According to PBEsol, zinc silver bismuth antimonide (Zn4Ag4Bi3Sb) in I4mm, #107 (remark: without LO-TO splitting) has a maximum zone-center phonon frequency (no LO-TO splitting) of 156 1/cm.
According to PBEsol, intermetallic PdZn2 in C2/m, #12 has a DOS near EF (about ±0.2 eV) of 0.336 states/eV per atom.
At the MACE-MPA-0 (machine-learned potential) level, Ti2TaS2Se4 in P3m1, #156 (remark: doubtful: it includes the strain energy of another functional's geometry) shows a ΔHf of -1.0 eV/atom.
According to r2SCAN, Ti2SiGeO8 in I-4m2, #119 (fixed Zr2SiGeO8 cell) (remark: doubtful) has an electron effective mass of 4.27 m_0.
At the BEEF-vdW level, intermetallic Sr2AuZn in P21/m, #11 (+1.5% isotropic strain within the (001) plane) shows a DOS near EF (about ±0.2 eV) of 0.680 states/eV per atom.
According to LDA, Al5GaP4As2 in Cm, #8 (+1% isotropic strain within the (001) plane) has an atomic volume of 21 Å³ per atom.
At the MACE-MPA-0 (machine-learned potential) level, hafnium iron zinc germanide (HfFe4Zn2Ge) in P4/mmm, #123 shows a ΔHf of 0.0 eV/atom.
At the r2SCAN level, indium antimonide (InSb) in Cmcm, #63 (shear strain of +1.5% between the [010] and [100] directions) shows a DOS near EF (about ±0.4 eV) of 0.379 states/eV per atom and a shear stress τ of 0.343 GPa.